Computed values

PET-OMat-S (machine-learned potential) predicts that neutral zirconium on the cobalt site in Zr$_{3}$Co$_{2}$In$_{3}$ (P31m, trigonal) (24 atoms per supercell, pure elements as reference) has a formation energy E$_{f}$ of 2.21 eV.
HSE predicts that a neutral missing oxygen atom (3-fold site) in PdAgO$_{2}$ (C2/m, monoclinic) (24 atoms per supercell, pure elements as reference) (remark: doubtful: it includes the strain energy of another functional's geometry) has a formation energy E$_{f}$ of 1.90 eV.
HSE predicts that a neutral Mg vacancy in MgZn3O4 (I4/mmm) (40-atom cell, from the pure elements) (remark: doubtful: it includes the strain energy of another functional's geometry) has a formation energy E$_{f}$ of 8.93 eV.
r²SCAN gives a neutral missing calcium atom (site 1 of 3) in Ca$_{5}$VO$_{6}$ (C2/m, monoclinic) (36 atoms per supercell, pure elements as reference) (remark: not the ground state) a formation energy E$_{f}$ of 3.10 eV.